α-cristobalite SiO2(101) with 4.9 single silanols per nm², C atom (in a molecule with no bond to the surface; bonded to 2 H and 2 C; C-C 1.53 Å) of intact adsorbed BuPO3H2, coverage 0.61 per nm² by r2SCAN on r2SCAN+rVV10 geometries → Bader charge of C (ground state) 0.05 e, Bader charge of C (with the core hole, counting its charge) -1.08 e, adsorbate's gain of Bader electrons with the core hole (which overstates the charge transfer) 0.05
hexagonal gallium nitride, Sc_Ga by HSE06 → only stable charge 0.00 e
m-hafnium oxide, Nᵢ-Nᵢ associate, C_i-symmetric center with net charge -1 by HSE06 at r2SCAN's lattice → bond length N-N (at the defect) 1.146 Å
amorphous Ta₇₅Si₂₅ with one Ta atom replaced by Na, arithmetic mean over sites by PBEsol on r2SCAN geometries (remark: not checked against measurements; a learned potential made the glass) → substitution energy (against bulk Na and bulk Ta) 3.08 eV
rock-salt titanium nitride, H_N by r2SCAN (remark: not checked against measurements) → isotropic principal value of the elastic dipole (positive if it expands the crystal) -0.8 eV
Si(100)-(2×1):F with F–Si–Si–F dimers, O atom (in CO; bonded to C) of reacted CO (inserted into a surface Si-Si bond), adsorbed at an areal density of 0.85/nm² by r2SCAN on r2SCAN+rVV10 geometries (remark: other products may be lower; less sure, as electrons probably drifted into a level that the hole pulls down) → Bader charge of O (with the core hole, counting its charge) -0.65 e, adsorbate's gain of Bader electrons with the core hole (which overstates the charge transfer) 0.75
Cu interstitial in a-Ru₅₀Ti₅₀, initial guess: largest voids, structure relaxed, mean across sites by r2SCAN (remark: this method missed its lab check; a learned potential made the glass; some hops don't start from their lowest state; the glass settled further at some sites; single hops understate the barrier to diffusion) → barrier of the easiest single hop 0.91 eV
gas-phase adduct of ScBr₃ with CH₃OH preceding protonolysis to Sc(CH₃O)Br₂ and HBr, spin multiplicity 1 by ωB97X-D3(BJ) → Sc-Br distance (bond that the reaction breaks) 2.44 Å, Sc-Br Mayer bond order (bond that the reaction breaks) 1.03, H-O distance (bond that the reaction breaks) 0.97 Å, H-O Mayer bond order (bond that the reaction breaks) 0.94, Sc-O distance (bond that the reaction forms) 2.13 Å, Sc-O Mayer bond order (bond that the reaction forms) 0.35
gas-phase ion-pair formation e⁻ + ZnMe(CH2Ph) → ZnMe⁻ + CH2Ph⁺ + e⁻ by PBE0-D3(BJ)//ωB97X-D3(BJ) (remark: not checked against measurements) → thermochemical threshold energy at 0 K 9.02 eV
Hf₀.₅Zr₀.₅O₂ (polar orthorhombic, Pca2_1) co-doped with Al on 6.25% and Si on 3.12% of cation sites, with charge-compensating vacancies on 1.56% of the O sublattice, at zero stress, single quasirandom Zr₁₅Hf₁₄Al₂SiO₆₃ supercell without domain walls, tensor axes: 1 long axis, 3 along P (P = 0 in fluorite) by HSE06 (remark: not checked against measurements; the polar phase is strongly distorted; uncertain, as one strain is very soft) → piezoelectric constant d33 -2.5 pm/V, piezoelectric constant d31 -6.8 pm/V, piezoelectric constant d32 -1.0 pm/V, piezoelectric constant d15 -17.5 pm/V, piezoelectric constant d24 8.8 pm/V
amorphous Ta₂O₅ with 4.7 OH per 100 Å² of surface, reaction O-H* + MoCl5 → O-MoCl4* + HCl at a full inhibitor layer of acetic acid (bound by AcOH + OH* → C2H3O2* + H2O; 3.9 per nm²), less one molecule per cell,, 10 Pa gas pressure, 1.27 nm² cell by transition-state theory on optB88-vdW//r2SCAN+rVV10 (remark: not checked against measurements; one patch of a glass that a learned potential made; the slab has a lower form; with estimated vibrations) → log10 of the net rate per site in s⁻¹, ignoring competing reactions (250 °C) 3.3, log10 of the net rate per site in s⁻¹, ignoring competing reactions (400 °C) 4.0, log10 of the net rate per site in s⁻¹, ignoring competing reactions (550 °C) 3.8
a-InGaZnO₄, O atom (bonded to 3 In; 3.67 Å from the defect) at interstitial H (charge +1; as a hydroxyl; nearest metals In at 2.3 Å, Ga at 2.4 Å, In at 2.5 Å, Ga at 2.6 Å and Ga at 2.9 Å) by LAK on r2SCAN geometries (remark: such values missed their lab check; a learned potential made the glass) → quadrupole coupling C_Q of ¹⁷O 4.40 MHz
dissociation of adsorbed PH₂ into adsorbed PH and an adsorbed H atom on Si-terminated PtSi(011) (axes b < a < c) by harmonic transition-state theory on optB88-vdW//rev-vdW-DF2 (remark: the same calculation in rev-vdW-DF2 missed its lab check on barriers; the barrier may be too low, as DFT didn't follow the whole path) → log10 of the forward rate constant in s⁻¹ (200 °C) 3.1, log10 of the forward rate constant in s⁻¹ (300 °C) 4.7, log10 of the forward rate constant in s⁻¹ (400 °C) 5.8, log10 of the backward rate constant in s⁻¹ (300 °C, per site at unit coverages) 3.9
regular As-As bond with added H near the interface of Al2O3 on As-terminated In0.5Ga0.5As(001), 1.2 Å beneath the top (001) surface of In₀.₅Ga₀.₅As, As-terminated, in contact with Al₂O₃, interface 1 by r2SCAN (remark: one site in one model; includes a wider rearrangement of the stack; not checked against measurements) → passivation reaction energy (negative if exothermic) exchanging atoms with H2 molecules (Fermi level at mid-gap of In0.5Ga0.5As) -0.30 eV
otherwise bare Y₂O₃(111) slab in the bixbyite structure carrying 3.1 adsorbed HCl per nm², removal of one surface atom as H2O(g), periodic surface cell, 1.94 nm² in area by HSE06//r2SCAN+rVV10 (remark: not checked against measurements; a rebuilt layer, which a real surface needn't reach; an upper bound) → removal energy (at the easiest site found, with any ligands taken from the surface) 1.67 eV
YBi2Cu2O4Se2 (space group I4/mmm), r2SCAN structure by r2SCAN with spin–orbit coupling → mean Fermi velocity 3.38 ×10⁵ m/s
scandium trialuminide (space group Pm3̄m, cubic), vacancy-mediated migration of Au, Al sublattice, paired with V_Al, rich limits at the elemental references or the onset of spontaneous vacancy formation, other compounds not considered by optB86b-vdW on r2SCAN geometries (remark: the same calculation in r2SCAN missed its lab check; diffusion in real samples may be far faster) → activation energy of diffusion with equilibrium vacancies (Al-rich) 2.61 eV, activation energy of diffusion with equilibrium vacancies (Sc-rich) 1.97 eV
polar orthorhombic (Pca21) Hf0.5Zr0.5O2 with Te on 3.12% of the cation sites, stress-free, one quasi-random Zr16Hf15TeO64 cell, single domain, axis 1 the long one and 3 along the polarization as counted from fluorite by LDA (remark: not checked against measurements) → piezoelectric constant d33 -2.6 pm/V, piezoelectric constant d31 -1.4 pm/V, piezoelectric constant d32 -2.2 pm/V, piezoelectric constant d15 -2.1 pm/V, piezoelectric constant d24 7.7 pm/V, piezoelectric constant d33,f of a clamped film (along c) -3.86 pm/V
amorphous Si3N4 with 4.3 NH2 and 4.3 NH per nm², WCl5 adsorbed on a full inhibitor layer of acetylacetone (enol) (bound by Hacac + NH2* → C5H7O2* + NH3; 3.4 per nm²), 1.16 nm² cell by transition-state theory on optB88-vdW//r2SCAN+rVV10 (remark: not checked against measurements; one patch of a glass that a learned potential made; the slab has a lower form; with estimated vibrations) → Arrhenius activation energy of molecular desorption (400 °C) 1.75 eV, log10 of the rate constant of molecular desorption in s⁻¹ (250 °C) 2.1, log10 of the rate constant of molecular desorption in s⁻¹ (400 °C) 5.9, log10 of the rate constant of molecular desorption in s⁻¹ (550 °C) 8.2
the reaction SiH3SiH2* → SiH3* + SiH2* on Ru/Si-terminated CsCl-type RuSi(110) by rev-vdW-DF2 (remark: this method missed its lab check; a bond is so stretched that an adsorbate may be little more than its pieces) → activation barrier from the adsorbed reactant 0.89 eV
amorphous multicomponent oxide with In, Ga and Zn cations in a mole ratio of 3:1:2, O atom (bonded to 2 In and 2 Zn at 1.96 to 2.13 Å), pristine, quenched model 4 by LAK on r2SCAN geometries (remark: such values missed their lab check; a learned potential made the glass) → quadrupole coupling C_Q of ¹⁷O 0.87 MHz
Hf substituting for one Pd atom at a depth of 4.5 Å in Pd(111) by rev-vdW-DF2 (remark: this method missed its lab check on pure metals) → substitution energy (Hf taken from solid Hf, Pd returned to solid Pd) -4.21 eV
Si₀.₅Ge₀.₅(100) with all dimers as OH–Si–Ge–H, alternating in orientation along the row, C atom (in C2H4O2; bonded to 3 H and C) of reacted acetic acid (inserted into a surface Ge-Si bond), adsorbed at an areal density of 0.82/nm² by r2SCAN on r2SCAN+rVV10 geometries (remark: one random arrangement of the alloy; other products may be lower) → Bader charge of C (ground state) -0.01 e, Bader charge of C (with the core hole, counting its charge) -1.10 e, adsorbate's gain of Bader electrons with the core hole (which overstates the charge transfer) 0.26
substitutional magnesium (Mg_Ga) near the interface in an amorphous Al₂O₃-on-InGa₃Zn₂O₈ stack, both layers amorphous, 2.3 angstroms inside the InGa₃Zn₂O₈ (amorphous) from interface 1 by TASK (remark: one site in one model; shallow levels aren't counted) → stable charge with the Fermi level at the VBM of amorphous InGa3Zn2O8 0.00 e, stable charge with the Fermi level at the CBM of amorphous InGa3Zn2O8 -1 e
polar Pca2₁ phase of Hf₀.₅Zr₀.₅O₂ with 6.25 cat.% Sc and compensating vacancies on 1.56% of O sites, fully relaxed, single Hf₁₅Zr₁₅Sc₂O₆₃ SQS by HSE06 → mean static permittivity (at fixed strain) 22.4, static permittivity along the long axis a (at fixed strain) 19.5, static permittivity along b (at fixed strain) 23.7, static permittivity along the polar axis c (at fixed strain) 24.2
gas-phase reaction Al(OH)3 → Al(OH)2 + OH by CCSD(T)//PBE0-D3(BJ) (remark: not checked against measurements) → bond dissociation enthalpy at 298 K 540.9 kJ/mol
the Ir adatom on Ir/Si-terminated MnP-type IrSi(010), ideal cut by RPBE (remark: not checked against measurements; the perfect crystal would probably distort at 0 K; this ideal face wouldn't be stable in equilibrium; the crystal distorts easily, so it may depend on the cell; may not be converged with the cell's size) → effective formation energy (against the bulk, stoichiometric crystal at 300 °C) -0.01 eV
the reaction cyclo[C(CH3)(NCH3)N(CH3)Si]* → SiN(C(CH3)(NCH3))(CH3)* on Ru(10-11) by RPBE//rev-vdW-DF2 (remark: not checked against measurements; a pose with a barely broken bond is lower) → reaction energy (each species adsorbed separately) -0.19 eV
Y/Ta co-doped tetragonal ZrO₂ (P42/nmc) with 3.12% Y and 3.12% Ta on the cation sites, fully relaxed, single Zr₃₀YTaO₆₄ SQS by r2SCAN+rVV10 (remark: this method missed its lab check) → energy relative to the polar Pca21 phase 24.0 meV per formula unit
solid Ce(C5HMe4)3 (C5HMe4 has SMILES Cc1c(C)c(C)[cH-]c1C), crystalline molecular solid, R3̄ symmetry, primitive-cell Z = 2 by PBE0-D4//rev-vdW-DF2 (remark: the same calculation in rev-vdW-DF2 missed its lab check on differences between like compounds; melting and decomposition are ignored; this method overstates metal-organics' vapor pressures, on average over tenfold) → log10 of the vapor pressure in Pa (25 °C) -4.0, log10 of the vapor pressure in Pa (200 °C) 3.9, log10 of the vapor pressure in Pa (250 °C) 5.1, log10 of the vapor pressure in Pa (300 °C) 6.1, sublimation temperature at a vapor pressure of 1 Torr 419 K
germanium (space group Fd3̄m, cubic), tin replacing germanium at the Shockley partial of 30° character, Burgers vector 1/6⟨112⟩, line along ⟨110⟩, glide plane (111), core structure: glide set, with its core atoms paired along the line, one defect per 16.1 Å of line by dielectric-dependent r2SCAN hybrid on r2SCAN geometries (remark: the same calculation in r2SCAN missed its lab check in Si; an electronic state is unsure) → binding energy to the dislocation (positive if they attract, charge 0) 0.25 eV
molybdenum (space group Im3̄m, cubic), free-standing (100) slab, 0.63 nm thick,, 4 monolayers by r2SCAN (remark: magnetic here, unlike the bulk, perhaps spuriously; functionals differ widely on its moments) → largest atomic magnetic moment 0.38 μB, lowest atomic magnetic moment (negative if opposed to the largest) -0.10 μB, net sum of the atomic magnetic moments (per 4-atom cell) 0.56 μB